crystal; system; theory; remark; stable charge across the gap of amorphous InGaZnO4 [e]
substitutional Sn on the Ga site near the a-SiO2/a-InGaZnO4 interface, model 2; 4.8 Å into the amorphous InGaZnO4 from interface 1, at a site bonded to 5 O; r2SCAN; "one site in one model; shallow levels aren't counted"; 1